Compound & Symmetry & Case & Theory & Remark & Result \\
\hline
alpha-Al2O3 & R-3c & C on Al's site next to F on O's site, charge +3, spin 1/2, about C1 symmetry, nucleus: O with 4 Al at 1.87 to 2.06 Å, 2.43 Å from the atom with the most spin & HSE & - & isotropic part of the ¹⁷O hyperfine tensor -23.6 MHz; anisotropic ¹⁷O hyperfine coupling constant b (A∥ = a + 2b) -28.6 MHz; spin-up minus spin-down electron count in the atom's Voronoi cell 0.165 electrons; l = 0 projected spin population in the atom's PAW sphere 0.004 electrons; l = 1 component of the spin population in the atom's PAW sphere 0.146 electrons \\
oxygen vacancy near the a-HfO$_{2}$/a-Al$_{2}$O$_{3}$ interface & - & 1.9 Å from interface 1 on the amorphous HfO$_{2}$ side, bonded to 3 Hf atoms, E$_{F}$ at the valence-band top of amorphous HfO$_{2}$, relative to molecular O$_{2}$ & HSE & one site in one model; not checked against measurements & formation energy of the defect with charge q = +1 2.55 eV; formation energy of the defect with charge q = 0 6.49 eV; formation energy of the defect with charge q = -1 10.94 eV; formation energy of the defect with charge q = -2 15.40 eV \\
iridium (Ir) & No. 225 & titanium atoms randomly occupying iridium lattice sites, 12.0 defects per 100 lattice sites, static lattice, directionally averaged & r2SCAN + Kubo-Greenwood on PBEsol geometries & spin-orbit coupling, which is left out, would probably raise it & residual resistivity ρ$_{0}$ 39.6 μΩ-cm; residual resistivity per unit defect concentration 3.3 μΩ cm per % of sites \\
Si on C's site near the interface of SiO2 on 4H-SiC(11-20) & - & 3.8 Å into the 4H-SiC from interface 1, at a site bonded to 4 Si & HISS & one site in one model; the same calculation in HSE06 missed its lab check & effective U for charge state +1 0.54 eV \\
interstitial Ir in amorphous Y$_{2}$Si$_{2}$O$_{7}$ & - & charge +2, Fermi level at the gap centre, ⟨lowest-energy site⟩ averaged over the simulation cells & r2SCAN+rVV10 on r2SCAN geometries & not checked against measurements; a learned potential made the glass; the glass settled further in some cells & solution energy referenced to bulk Ir 3.89 eV; insertion energy relative to an isolated Ir atom -3.69 eV \\
amorphous ternary oxide containing gallium and zinc in a mole ratio of 2 to 1 & - & O atom (bonded to 2 Ga and 1 Zn; 3.17 Å from the defect) at an O vacancy (charge +2; the missing O was bonded to 3 Ga; nearest metals Ga at 1.7 Å, Ga at 1.9 Å, Ga at 2.5 Å, Ga at 3.3 Å and Zn at 3.3 Å) & r²SCAN & such values missed their lab check; a learned potential made the glass; includes a lasting rearrangement of the glass & C_Q(¹⁷O) 5.96 MHz; quadrupole asymmetry parameter η 0.48 \\
CH$_{3}$CHO adsorbed on the Al-terminated NiAl(100) surface & - & - & detailed balance with unit sticking on r2SCAN+rVV10//rev-vdW-DF2 & the same calculation in rev-vdW-DF2 missed its lab check on binding energies & log10 of the desorption rate constant in s⁻¹ at 200 °C -9.8; log10 of the desorption rate constant in s⁻¹ at 300 °C -4.9; log10 of the desorption rate constant in s⁻¹ at 400 °C -1.6 \\
amorphous ternary oxide containing gallium and zinc in a mole ratio of 1 to 1 & - & O vacancy (charge +1; the missing O was bonded to 2 Ga and 1 Zn; nearest metals Ga at 1.6 Å, Ga at 2.0 Å, Zn at 2.4 Å, Zn at 3.1 Å and Zn at 3.2 Å) & HSE & not checked against measurements; a learned potential made the glass & energy with respect to the mean of the two adjacent charge states (positive means this state is never stable) 1.34 eV \\
saddle point for the gas-phase TaF$_{5}$ + SiCl(CH$_{3}$)$_{3}$ → TaClF$_{4}$ + SiF(CH$_{3}$)$_{3}$ ligand-exchange reaction & - & reaction path with spin multiplicity 1 & ωB97X-D3(BJ) & - & r(Ta–F) for the bond being broken 2.03 Å; MBO(Ta–F) for the breaking bond 0.54; r(Si–Cl) for the bond being broken 2.59 Å; MBO(Si–Cl) for the breaking bond 0.41; interatomic distance R(Ta-Cl) of the incipient bond 2.45 Å; Mayer bond order of the forming Ta-Cl bond 0.68 \\
vacuum-separated ZrO$_{2}$ (001) slab containing 6 cation layers and constructed from the monoclinic structure (space group P21/c) & - & 2×1 cell, bare, 1 Ba on Zr sites and 1 O vacancy per 54 Å² cell, dopants in the middle layers & LDA on r2SCAN+rVV10 geometries & not checked against measurements; the doped film is only metastable & ΔE$_{sol}$ per Ba, B1 BaO → m-ZrO$_{2}$ 1.009 eV per Ba; magnitude of the doping-induced change in the vacuum-level step 0.59 eV \\
wurtzite BeO & P63mc & interstitial B, in the lowest form on its migration path & GGA-PBEsol & depends on the cell's size; not checked against measurements & relaxation volume in charge state +3 with the Fermi level at the valence band maximum 6.3 Å^3; relaxation volume for q = +3, E$_{F}$ at the CBM 29.4 Å^3 \\
aqueous conversion of [V(C5H7O2)(H2O)4]²⁺ (octahedral, triplet, ligand bound by 2 carbonyl O) to [V(C5H7O2)(H2O)5]²⁺ (capped octahedral, triplet, ligand bound by 2 carbonyl O) & - & balanced by liquid water; ligand, in any protonation state: acetylacetonate & ωB97M-V/SMD//B3LYP-D4 with no outer waters & not checked against measurements & Gibbs energy change under standard-state conditions at 25 °C 31.6 kJ mol⁻¹ \\
reaction SiH3Cl* → SiH3* + Cl* on Si-terminated tetragonal MoSi2(112) precovered with 3.6 (Cp) per nm² & - & periodic surface cell of 1.65 square nanometres & rev-vdW-DF2 & the barrier may be too high, as the path starts above the reactants' lowest state; the layer rearranges into a higher form than its reference, and a lower one may exist; the search may have missed a lower arrangement of the layer & length of the breaking Si-Cl bond in the transition state 2.34 Å; magnitude of the imaginary frequency at the transition state in the rigid-slab approximation 182 cm^-1; net adsorbate charge at the transition state from Bader analysis -0.23 e; ΔZPE‡ (forward) -0.04 eV \\
amorphous In-Zn oxide (In:Zn = 1:2) & - & In atom (bonded to 6 O at 2.15 to 2.27 Å), defect-free, quenched sample 7 & r2SCAN with semicore states & such values missed their lab check, which had only other elements; a learned potential made the glass & ¹¹⁵In quadrupolar coupling constant C_Q 102 MHz \\
amorphous ternary oxide containing indium and gallium in a mole ratio of 1 to 1 & - & Ga atom (neighbours O at 1.83, 1.86, 1.87 and 1.90 Å; nearest metal In at 3.12 Å; 5.82 Å from the defect) at an O vacancy holding one H (charge 0; as H on metal; the missing O was bonded to 1 In and 2 Ga; nearest metals Ga at 1.8 Å, In at 2.1 Å, Ga at 2.8 Å, In at 3.5 Å and Ga at 3.7 Å) & HSE06 on r2SCAN geometries & not checked against measurements; a learned potential made the glass; it may ionize in a larger cell; this method's Ga and In couplings were 30 to 70% too small in two measured radicals; the isotropic part lacks core polarization; this form is never the stable one in HSE06 & isotropic hyperfine parameter for ⁶⁹Ga 104 MHz; smallest-magnitude principal value of the ⁶⁹Ga hyperfine tensor 101 MHz; principal value of A(⁶⁹Ga) with the second-largest magnitude 102 MHz; ⁶⁹Ga HFC tensor principal value of greatest magnitude 108 MHz \\
cubic yttrium sesquioxide & No. 206 & Au$_{\mathrm{Y}}$ defect, 24d site, 6 oxygen neighbours, average distance 2.28 Å, growth conditions that minimize the formation energy, with gold at 0 eV and yttrium at -8.04 eV relative to the pure elements & r2SCAN with HSE06 band edges & not checked against measurements & formation energy at the VBM for charge state -3 13.40 eV \\
baddeleyite (zirconium(IV) oxide) & - & Hf$_{\mathrm{Zr}}$–Ga$_{\mathrm{Zr}}$ center, charge 0, spin 1/2, about C1 symmetry, nucleus: O with 1 Ga at 1.91 Å and 2 Zr at 2.03 to 2.15 Å, 2.74 Å from the atom with the most spin & r2SCAN on HSE06 geometries & a lower, rearranged state exists; in a test radical the isotropic part was over 25% off the all-electron value & isotropic part of the ¹⁷O hyperfine tensor -5.33 MHz; anisotropic ¹⁷O hyperfine coupling constant b (A∥ = a + 2b) -5.50 MHz \\
antipolar orthorhombic (Pbca) HfO$_{2}$ doped with 6.25 cat.% Gd, charge-compensated by oxygen vacancies on 1.56% of the O sites & - & coherent with the (001) plane of the polar phase at +3% biaxial strain, in its own most stable orientation, one SQS supercell (Hf$_{30}$Gd$_{2}$O$_{63}$) & HSE06 on r2SCAN+rVV10 geometries & not checked against measurements & ΔE vs. polar Pca21 film -14.0 meV per formula unit \\
amorphous In-Ga-Zn oxide (In:Ga:Zn = 1:2:1) & - & O atom (bonded to 1 In, 1 Ga and 1 Zn; 3.60 Å from the defect) at interstitial H (charge +1; as a hydroxyl; nearest metals Ga at 2.4 Å, Ga at 2.5 Å, In at 2.6 Å, Ga at 2.7 Å and In at 3.0 Å) & r²SCAN & such values missed their lab check; a learned potential made the glass & C_Q(¹⁷O) 5.41 MHz; quadrupole asymmetry parameter η 0.28 \\
pristine Rh(111) & - & C atom (in C8H13Pt; bonded to H, 2 C and Pt; one of 4 alike) of the adsorbed product of the step Pt(MeCp)Me3 → Pt(MeCp)Me2* + Me*, surface coverage 1.01 nm⁻² & PBEsol ΔSCF on r2SCAN+rVV10 geometries & not checked against measurements; the product may have lower forms; a charge-transfer final state, so the main line may lie higher & core-level C 1s binding-energy shift (relative to C bonded to H, 2 C and Pt in gaseous Pt(MeCp)Me3, C-C 1.43 Å, C-Pt 2.33 Å, after adding the adsorbate-free surface's work function) -0.60 eV \\
reaction Hf(CH3)(Cp)* → Hf(Cp)* + CH3* on Si-terminated HfSi(210) (axes b < c < a) & - & - & optB88-vdW//rev-vdW-DF2 & the same calculation in rev-vdW-DF2 missed its lab check & reaction barrier measured from the adsorbed reactant 1.39 eV \\
the reaction HCOOH* → CHOH* + O* on Mo(110) precovered with 3.6 PF3 per nm² & - & 1.12 nm² cell & optB88-vdW//rev-vdW-DF2 & the same calculation in rev-vdW-DF2 missed its lab check on clean surfaces' barriers; any barrier to entering the layer is left out & transition-state energy referenced to the vapour-phase reactant -1.55 eV \\
F diffusion along the coincidence interface of Ru(0001) with Ti-terminated TiN(111) & - & matched at 16:13 surface cells, rotated by 13.9°, TiN strained by 0.3% and 0.3% & r²SCAN & this method missed its lab check; an idealized interface & energy barrier for migration along [2$\bar{1}$$\bar{1}$0] of the pair formed by F on a Ru site and a Ru vacancy 2.98 eV; energy barrier for migration along [01$\bar{1}$0] of the pair formed by F on a Ru site and a Ru vacancy 2.98 eV; diffusion barrier of interstitial F along [2$\bar{1}$$\bar{1}$0] 2.04 eV; diffusion barrier of interstitial F along [01$\bar{1}$0] 2.04 eV \\
α-cristobalite SiO2(101) with 4.9 single silanols per nm² & - & Cl atom (in C6H18BiClSbSi2; bonded to Bi; accepting an H bond from O) of the adsorbed product of the step O-BiCl2* + Sb(SiMe3)3 → O-BiCl(Sb(SiMe3)2)* + SiMe3Cl (earlier: BiCl3 binds at O-H and loses Cl as HCl), coverage 0.61 per nm² & r2SCAN ΔSCF on r2SCAN+rVV10 geometries & not checked against measurements; the product may have lower forms; less sure, as electrons probably drifted into a level that the hole pulls down & Cl 2p3/2 core-electron binding energy shift (ΔCEBE) relative to Cl bound to Bi in an isolated BiCl$_{3}$ molecule -1.39 eV; screening contribution to the Cl 2p3/2 binding energy shift with respect to Cl bound to Bi in gaseous BiCl$_{3}$ -0.89 eV \\